{"compound": "NaCdAsO4", "space_group": "Pnma", "method": "r²SCAN", "elastic constant (C44) [GPa]": 31.2, "elastic constant (C55) [GPa]": 40.6, "elastic constant (C66) [GPa]": 31.8}
{"compound": "YMg2Ni2", "space_group": "I4/mmm", "method": "r²SCAN", "permittivity at 633 nm (ε1)": -8.6, "permittivity at 633 nm (ε2)": 18}